Calculated properties

When AlVO4 (Cmcm, orthorhombic) is calculated with PBEsol (remark: without LO-TO splitting), the highest Γ-point phonon frequency is 979 cm^-1.